First-principles data

When a (0 0 1)-oriented surface of Co7Ge2 (cobalt germanide) in No. 63 is calculated with RPBE (remark: on (001), O next to Ge, H to Co), the barrier to splitting gaseous H2O in RPBE is 1.55 eV, the transition-state energy for splitting H2O in RPBE is 1.55 eV and the energy of H2O's fragments side by side in RPBE is 0.98 eV.